* gaseous CrBr3: PBE0-D3(BJ) distance from the central Cr to the ligand Br atom 2.269 Å, partial charge on the central Cr from IAO population analysis 1.09 e, net Bader charge on the Cr center 1.40 e